Simulation summary

* α-AlF3(01-12) at its fivefold site, reaction Al(NMe2)2* + F* + Ga(NMe2)3(g) → Al(NMe2)3* + GaF(NMe2)2(g) at a top Al atom (originally bonded to 5 F), 1.92 nm² cell: r²SCAN+rVV10 (remark: not checked against measurements; a state may be metastable) reaction energy of the ligand uptake step 0.66 eV
* amorphous HfO2 with 6.7 F per nm², reaction Hf(HCOO)3* + F* + HCOOH(g) → Hf(HCOO)4* + HF(g) at a top Hf atom (originally bonded to 5 F and 1 O), 1.19 nm² cell: r²SCAN+rVV10 (remark: not checked against measurements; a state may be metastable; one patch of a glass that a learned potential made; the surface is metastable, as it has a lower form) reaction energy of the ligand uptake step 0.23 eV